First-principles data

According to r2SCAN+rVV10, CuMn2Te4 in Fd-3m has a ⟨q_Bader⟩(Cu) of 0.22 e, a ⟨q_Bader⟩(Mn) of 0.92 e and a ⟨q_Bader⟩(Te) of -0.51 e.
According to r2SCAN, Hf₁₁Co₄Al₉ in Cmmm, No. 65 has a volume per atom of 17.4 A^3/atom.
According to r2SCAN, Y4MgZnAl2 in R-3m has a shortest Y–Zn distance of 3.02 angstrom, a shortest Y–Al distance of 3.07 angstrom and a shortest Y–Mg distance of 3.19 angstrom.
According to HSE06, BaScTe₂F in P4/mmm, No. 123 has a theoretical direct band gap of 0.88 eV, a theoretical E_g (with SOC) of 0.86 eV and a theoretical lowest direct bandgap including spin-orbit interaction of 0.86 eV.